Calculations on the (001) Hf4BN2 surface (space group C2/m) with r2SCAN meta-GGA yield a γ_surf of 2.02 J/m2.
With r2SCAN meta-GGA, we obtain for the (100) Hf2VFeAl2 surface (space group Amm2) a γ_surf of 1.84 J/m2.
With r2SCAN meta-GGA, we obtain for the (001) Sc3HfSi8 surface (space group Pmm2) a γ_surf of 1.59 J/m2.
Calculations on the (100) surface of Sr4Ir6O19 (space group I23) with r2SCAN meta-GGA yield a γ_surf of 1.03 J/m2.
Calculations on the (111) Sr3AlO4F surface (space group I4/mcm) with r2SCAN meta-GGA yield a γ_surf of 1.06 J/m2.
With r2SCAN meta-GGA, we obtain for the (110) Mo2IrB2 surface (space group Pnnm) a γ_surf of 3.02 J/m2.
Calculations on the (310) K3SbTe3 surface (space group P213) with r2SCAN+rVV10 yield a γ_surf of 0.31 J/m2.
With r2SCAN+rVV10, we obtain for the (10-11) surface of Sr2Mg17 (space group R-3m) a γ_surf of 0.78 J/m2.
Calculations on the (100) NiRhBe2 surface (space group Fm-3m) (NM calculation) with r2SCAN meta-GGA yield a γ_surf of 2.69 J/m2.
With r2SCAN meta-GGA, we obtain for the (301) SrCu9Si4 surface (space group I4/mcm) a γ_surf of 1.55 J/m2.
With r2SCAN meta-GGA, we obtain for the (111) TiFe5 surface (space group Cmmm) a γ_surf of 2.36 J/m2.
With GGA-PBEsol, we obtain for the (031) surface of Hf4NiGe4 (space group Pnma) (no spin) a γ_surf of 1.75 J/m2.
With r2SCAN+rVV10, we obtain for the (001) Cd4Te6O13Cl6 surface (space group P-1) a γ_surf of 0.35 J/m2.
With r2SCAN meta-GGA, we obtain for the (211) ScCo3C surface (space group Pm-3m) a γ_surf of 2.50 J/m2.
Calculations on the (113) TaNbV2Ni2 surface (space group Amm2) (NM calculation) with r2SCAN meta-GGA yield a γ_surf of 2.84 J/m2.
With r2SCAN meta-GGA, we obtain for the (001) RhNb8Mo3O32 surface (space group P1) a γ_surf of 0.79 J/m2.
With r2SCAN+rVV10, we obtain for the (001) BaAu2Zn2 surface (space group I4/mmm) a γ_surf of 0.96 J/m2.
With r2SCAN meta-GGA, we obtain for the (10-10) ZrTe surface (space group P-6m2) a γ_surf of 1.29 J/m2.
Calculations on the (22-1) La2SnTe surface (space group C2/c) with r2SCAN+rVV10 yield a γ_surf of 0.89 J/m2.
With r2SCAN+rVV10, we obtain for the (110) surface of K2ZnGeTe4 (space group I-42m) a γ_surf of 0.32 J/m2.
Calculations on the (115) surface of Cu15CdGa4 (space group P4/mmm) with GGA-PBEsol yield a γ_surf of 1.31 J/m2.
With r2SCAN meta-GGA, we obtain for the (110) surface of Pt3Si (space group Pnma) a γ_surf of 1.61 J/m2.
With r2SCAN meta-GGA, we obtain for the (112) HfVTc surface (space group Imma) a γ_surf of 2.91 J/m2.
With r2SCAN+rVV10, we obtain for the (20-21) Nb3AsTe3 surface (space group P63/m) a γ_surf of 1.01 J/m2.